Computed values

[r²SCAN+rVV10] BiInSe2 [R-3m, rhombohedral], (0001) surface: ionization potential = 4.52 eV
[r²SCAN+rVV10] TlBiSe2 (thallium bismuth selenide) [Fd-3m, cubic], (100) surface: ionization potential = 4.69 eV
[r²SCAN+rVV10] CdAlSbSe [Pmn21, orthorhombic], (010) surface: ionization potential = 4.94 eV
[DFT (r2SCAN)] GeSe2S [P-1], (001) surface: ionization potential = 5.91 eV
[DFT (r2SCAN)] VSi2N4 [P63/mmc, hexagonal], (0001) surface: ionization potential = 5.63 eV
[r²SCAN+rVV10] BaMnCuAsTe [P4/nmm, tetragonal], (103) surface: ionization potential = 3.55 eV
[r²SCAN+rVV10] InGaSbAs [P3m1], (11-20) surface: ionization potential = 4.64 eV
[DFT (r2SCAN)] Be4Ga2Ge3SiN10 [P21], (10-2) surface: ionization potential = 6.18 eV
[r²SCAN+U] CdMnO3 [R-3c], (10-14) surface: ionization potential = 6.56 eV
[r²SCAN+rVV10] Cr2Se2S [C2/c, monoclinic], (001) surface: ionization potential = 6.34 eV
[DFT (r2SCAN)] Tl2RaGeTe4 [I-42m, tetragonal], (110) surface: ionization potential = 4.62 eV
[r²SCAN+U] AlCrO3 [R-3, rhombohedral], (01-12) surface: ionization potential = 5.82 eV
[r²SCAN+rVV10] Cd3SeS2 [Cmc21, orthorhombic], (110) surface: ionization potential = 6.28 eV
[DFT (r2SCAN)] Rb3LaF6 [P21/c, monoclinic], (101) surface: ionization potential = 6.68 eV
[DFT (r2SCAN)] Ag2TiO3 [Cmc21], (100) surface: ionization potential = 5.59 eV
[r²SCAN+rVV10] AgMn2InTe4 [I-42m], (102) surface: ionization potential = 5.55 eV
[DFT (r2SCAN)] Sc2S3 (scandium(III) sulfide) [R-3c, rhombohedral], (0001) surface: ionization potential = 7.46 eV
[DFT (r2SCAN)] KTlBiF6 [Cmmm, orthorhombic], (021) surface: ionization potential = 6.82 eV
[r²SCAN+D4] Bi2Po2S [R-3m], (0001) surface: ionization potential = 5.09 eV
[DFT (r2SCAN)] NaBiO2 [C2/c, monoclinic], (010) surface: ionization potential = 4.42 eV
[r²SCAN+rVV10] γ-selenium dioxide [Pmc21, orthorhombic], (110) surface: ionization potential = 7.53 eV
[DFT (r2SCAN)] monoclinic germanium phosphide, (20-1) surface: ionization potential = 5.52 eV
[DFT (r2SCAN)] Ca4P2Te [I-42d], (100) surface: ionization potential = 4.39 eV
[r²SCAN+rVV10] LiAuTe [F-43m, cubic], (100) surface: ionization potential = 4.38 eV